Cu3VTe2Se2 (Cmm2) (at 300 K) was studied in r2SCAN, where its frequency below which heat is carried (50%) equals 36 cm-1 and its frequency below which heat is carried (90%) equals 67 cm-1. Within r2SCAN, ZnMnGa4S8 (C2) (at 600 K) is found to have a frequency below which heat is carried (50%) of 47 cm-1 and a frequency below which heat is carried (90%) of 83 cm-1. orthorhombic Na₂Li₂B₂O₅ (Cmcm) (at 300 K) was studied in r2SCAN, where its frequency below which heat is carried (50%) equals 124 cm-1 and its frequency below which heat is carried (90%) equals 291 cm-1. B20 FeGe (P213) (at 600 K) was studied in r2SCAN, where its frequency below which heat is carried (50%) equals 70 cm-1 and its frequency below which heat is carried (90%) equals 148 cm-1. Within r2SCAN, double perovskite Sr₂LuNbO₆ (at 600 K) is found to have a frequency below which heat is carried (50%) of 60 cm-1 and a frequency below which heat is carried (90%) of 217 cm-1. orthorhombic Ba₂GaSbS₅ (Pnma) (at 600 K) was studied in r²SCAN+rVV10, where its frequency below which heat is carried (50%) equals 31 cm-1 and its frequency below which heat is carried (90%) equals 66 cm-1. Within r²SCAN+rVV10, rhombohedral YBr₃ (R3̄) (at 300 K) is found to have a frequency below which heat is carried (50%) of 28 cm-1 and a frequency below which heat is carried (90%) of 88 cm-1. orthorhombic Ca₂TaN₃ (Cmc2₁) (at 600 K) was studied in r2SCAN, where its frequency below which heat is carried (50%) equals 60 cm-1 and its frequency below which heat is carried (90%) equals 180 cm-1. Within r2SCAN, GaAl2CrS6 (C2/c) (at 600 K) is found to have a frequency below which heat is carried (50%) of 53 cm-1 and a frequency below which heat is carried (90%) of 136 cm-1. Within r²SCAN+rVV10, trigonal BaCd₂P₂ (P3̄m1) (at 300 K) is found to have a frequency below which heat is carried (50%) of 56 cm-1 and a frequency below which heat is carried (90%) of 99 cm-1. Within r2SCAN, orthorhombic Sr₂MnHfS₅ (Cmc2₁) (at 300 K) is found to have a frequency below which heat is carried (50%) of 38 cm-1 and a frequency below which heat is carried (90%) of 122 cm-1. CuGa3As2Te2 (P-4m2) (at 600 K) was studied in r²SCAN+rVV10, where its frequency below which heat is carried (50%) equals 44 cm-1 and its frequency below which heat is carried (90%) equals 100 cm-1. monoclinic Zn₂Sn₂SbAs₃ (C2) (at 300 K) was studied in r²SCAN+rVV10, where its frequency below which heat is carried (50%) equals 37 cm-1 and its frequency below which heat is carried (90%) equals 90 cm-1. orthorhombic YAlGeO₅ (Pbam) (at 300 K) was studied in r2SCAN, where its frequency below which heat is carried (50%) equals 85 cm-1 and its frequency below which heat is carried (90%) equals 270 cm-1. SrTiTeO6 (P-31c) (at 300 K) was studied in r2SCAN, where its frequency below which heat is carried (50%) equals 63 cm-1 and its frequency below which heat is carried (90%) equals 179 cm-1. Within r2SCAN, tetragonal CaAg₂P₄O₁₂ (P4/nbm) (at 300 K) is found to have a frequency below which heat is carried (50%) of 80 cm-1 and a frequency below which heat is carried (90%) of 491 cm-1. monoclinic CuCdAlTe₃ (Cm) (at 300 K) was studied in r²SCAN+rVV10, where its frequency below which heat is carried (50%) equals 26 cm-1 and its frequency below which heat is carried (90%) equals 76 cm-1. Ta2Co (I4/mcm) (at 600 K) was studied in r2SCAN, where its frequency below which heat is carried (50%) equals 76 cm-1 and its frequency below which heat is carried (90%) equals 261 cm-1. orthorhombic CuCrHfS₄ (Imma) (at 600 K) was studied in r2SCAN, where its frequency below which heat is carried (50%) equals 38 cm-1 and its frequency below which heat is carried (90%) equals 129 cm-1. Within r²SCAN+rVV10, tetragonal BaUP₂S₈ (P4₂/mbc) (at 300 K) is found to have a frequency below which heat is carried (50%) of 29 cm-1 and a frequency below which heat is carried (90%) of 60 cm-1. trigonal GaAlVF₆ (P312) (at 300 K) was studied in r²SCAN+U, where its frequency below which heat is carried (50%) equals 94 cm-1 and its frequency below which heat is carried (90%) equals 263 cm-1. Within r²SCAN+U, tetragonal Mg₇NiO₈ (P4/mmm) (at 300 K) is found to have a frequency below which heat is carried (50%) of 100 cm-1 and a frequency below which heat is carried (90%) of 338 cm-1. thiospinel MnCr₂S₄ (at 300 K) was studied in r2SCAN, where its frequency below which heat is carried (50%) equals 63 cm-1 and its frequency below which heat is carried (90%) equals 160 cm-1. hexagonal BaYSi₄N₇ (P6₃mc) (at 300 K) was studied in r2SCAN, where its frequency below which heat is carried (50%) equals 73 cm-1 and its frequency below which heat is carried (90%) equals 212 cm-1. monoclinic NiP₂S₆ (C2) (at 300 K) was studied in r²SCAN+rVV10, where its frequency below which heat is carried (50%) equals 53 cm-1 and its frequency below which heat is carried (90%) equals 110 cm-1. Within r2SCAN, rhombohedral CaGeF (R3̄m) (at 600 K) is found to have a frequency below which heat is carried (50%) of 63 cm-1 and a frequency below which heat is carried (90%) of 147 cm-1. orthorhombic Ag₂CdGeS₄ (Pna2₁) (at 300 K) was studied in r2SCAN, where its frequency below which heat is carried (50%) equals 19 cm-1 and its frequency below which heat is carried (90%) equals 82 cm-1. monoclinic Na₂ZnGeO₄ (Pc) (at 300 K) was studied in r2SCAN, where its frequency below which heat is carried (50%) equals 53 cm-1 and its frequency below which heat is carried (90%) equals 147 cm-1. monoclinic Ca₂Pt₃O₈ (C2/m) (at 600 K) was studied in r2SCAN, where its frequency below which heat is carried (50%) equals 63 cm-1 and its frequency below which heat is carried (90%) equals 162 cm-1. monoclinic Y₂CuP₂O (C2/m) (at 600 K) was studied in r2SCAN, where its frequency below which heat is carried (50%) equals 51 cm-1 and its frequency below which heat is carried (90%) equals 212 cm-1. Within r2SCAN, monoclinic ordered Sr₀.₅Ca₀.₅N (C2/m) (at 300 K) is found to have a frequency below which heat is carried (50%) of 66 cm-1 and a frequency below which heat is carried (90%) of 187 cm-1. orthorhombic BaGa₂Se₂S₂ (Cccm) (at 300 K) was studied in r²SCAN+rVV10, where its frequency below which heat is carried (50%) equals 40 cm-1 and its frequency below which heat is carried (90%) equals 150 cm-1.